Simulation summary

With r2SCAN molecular dynamics, we obtain for the hafnium recoil atom in HfO<sub>2</sub> (baddeleyite structure, monoclinic, a < b < c, β = 99°, O coordination 7, 192 atoms at 0 K, recoil vector about 3° from [-100], angle to nearest bond 46°, passing the O atom 3.4 Å ahead at a distance of 0.9 Å) a max. KE of any other atom (E<sub>PKA</sub> = 35.7 eV) of 5.0 eV, a max. KE of any other atom (E<sub>PKA</sub> = 42.8 eV) of 6.1 eV, a max. KE of any other atom (E<sub>PKA</sub> = 46.9 eV) of 7.0 eV and a max. KE of any other atom (E<sub>PKA</sub> = 51.4 eV) of 8.9 eV.